Crystal; Symmetry; Functional; Result
Rh5Ta2Hf; Pbam; DFT-r2SCAN; "Hf 5d partial density of states at the Fermi level per eV per Hf atom 1.10; Ta 5d partial density of states at the Fermi level per eV per Ta atom 0.79; Rh 4d partial density of states at the Fermi level per eV per Rh atom 0.50"
Zr2BiAs; R-3m; DFT-r2SCAN; "Zr 4d partial density of states at the Fermi level per eV per Zr atom 0.70; Bi 6s partial density of states at the Fermi level per eV per Bi atom 0.007; Bi 6p partial density of states at the Fermi level per eV per Bi atom 0.11; As 4s partial density of states at the Fermi level per eV per As atom 0.004; As 4p partial density of states at the Fermi level per eV per As atom 0.041"
Mn9Mo2Sc; C2; DFT-r2SCAN; "Sc 3d partial density of states at the Fermi level per eV per Sc atom 0.48; Mo 4d partial density of states at the Fermi level per eV per Mo atom 0.86; Mn 3d partial density of states at the Fermi level per eV per Mn atom 0.47"
Y4TeS2; R-3m; r2SCAN+rVV10; "Y 4d partial density of states at the Fermi level per eV per Y atom 0.48; Te 5s partial density of states at the Fermi level per eV per Te atom 0.003; Te 5p partial density of states at the Fermi level per eV per Te atom 0.042; S 3p partial density of states at the Fermi level per eV per S atom 0.051"
Ni12Mn3V; P4/mmm; DFT-r2SCAN; "V 3d partial density of states at the Fermi level per eV per V atom 0.95; Mn 3d partial density of states at the Fermi level per eV per Mn atom 0.21; Ni 3d partial density of states at the Fermi level per eV per Ni atom 0.50"
Zn4Ca3Si4; Immm; DFT-r2SCAN; "Ca 3d partial density of states at the Fermi level per eV per Ca atom 0.16; Zn 3d partial density of states at the Fermi level per eV per Zn atom 0.007; Si 3p partial density of states at the Fermi level per eV per Si atom 0.16"
In9Cu2Y3; Immm; DFT-r2SCAN; "Y 4d partial density of states at the Fermi level per eV per Y atom 0.81; Cu 3d partial density of states at the Fermi level per eV per Cu atom 0.098; In 5s partial density of states at the Fermi level per eV per In atom 0.062; In 5p partial density of states at the Fermi level per eV per In atom 0.19"
CoFeTi2Sb2; P-4m2; DFT-r2SCAN; "Ti 3d partial density of states at the Fermi level per eV per Ti atom 0.31; Fe 3d partial density of states at the Fermi level per eV per Fe atom 0.91; Co 3d partial density of states at the Fermi level per eV per Co atom 0.21; Sb 5s partial density of states at the Fermi level per eV per Sb atom 0.004; Sb 5p partial density of states at the Fermi level per eV per Sb atom 0.058"
Mn3Ti3SiAs2; P-62m; DFT-r2SCAN; "Ti 3d partial density of states at the Fermi level per eV per Ti atom 0.71; Mn 3d partial density of states at the Fermi level per eV per Mn atom 0.49; Si 3p partial density of states at the Fermi level per eV per Si atom 0.15; As 4s partial density of states at the Fermi level per eV per As atom 0.004; As 4p partial density of states at the Fermi level per eV per As atom 0.048"
Al3Ni2Eu2; C2/m; DFT-r2SCAN; "Eu 5d partial density of states at the Fermi level per eV per Eu atom 0.59; Eu 4f partial density of states at the Fermi level per eV per Eu atom 0.66; Ni 3d partial density of states at the Fermi level per eV per Ni atom 0.49; Al 3p partial density of states at the Fermi level per eV per Al atom 0.42"
FeAg2F6; P4_2/mnm; r2SCAN+U; "Ag 4d partial density of states at the Fermi level per eV per Ag atom 1.24; Fe 3d partial density of states at the Fermi level per eV per Fe atom 0.071; F 2p partial density of states at the Fermi level per eV per F atom 0.19"
Sc6Te3SeS2; C2/m; DFT-r2SCAN; "Sc 3d partial density of states at the Fermi level per eV per Sc atom 0.69; Te 5s partial density of states at the Fermi level per eV per Te atom 0.005; Te 5p partial density of states at the Fermi level per eV per Te atom 0.054; Se 4p partial density of states at the Fermi level per eV per Se atom 0.024; S 3p partial density of states at the Fermi level per eV per S atom 0.018"
ZrScMgS4; Imma; DFT-r2SCAN; "Sc 3d partial density of states at the Fermi level per eV per Sc atom 0.61; Zr 4d partial density of states at the Fermi level per eV per Zr atom 1.44; S 3p partial density of states at the Fermi level per eV per S atom 0.071"
IrNa5O6; C2/m; DFT-r2SCAN; "Ir 5d partial density of states at the Fermi level per eV per Ir atom 1.67; O 2p partial density of states at the Fermi level per eV per O atom 0.51"
Ba2PdGa4Ge3; P-4m2; DFT-r2SCAN; "Ba 5d partial density of states at the Fermi level per eV per Ba atom 0.38; Pd 4d partial density of states at the Fermi level per eV per Pd atom 0.18; Ga 4s partial density of states at the Fermi level per eV per Ga atom 0.094; Ga 4p partial density of states at the Fermi level per eV per Ga atom 0.26; Ge 4s partial density of states at the Fermi level per eV per Ge atom 0.058; Ge 4p partial density of states at the Fermi level per eV per Ge atom 0.16"
PtNi2Co; Pmm2; DFT-r2SCAN; "Co 3d partial density of states at the Fermi level per eV per Co atom 1.04; Ni 3d partial density of states at the Fermi level per eV per Ni atom 1.16; Pt 5d partial density of states at the Fermi level per eV per Pt atom 0.41"